Calculations on ThBi in No. 166 (uniaxial [0001] strain of -1%) with DFT-PBEsol yield a lowest optical phonon at the zone centre (negative if imaginary) of 52.75 cm⁻¹.